r²SCAN+rVV10 with HSE06 band edges predicts that V on Ga's site in BaGa2Se4 (Cccm) has a transition level above valence band (+1/0) of 0.83 eV, a transition level below conduction band (+1/0) of 1.98 eV, a transition level above valence band (0/-1) of 2.49 eV and a transition level below conduction band (0/-1) of 0.32 eV.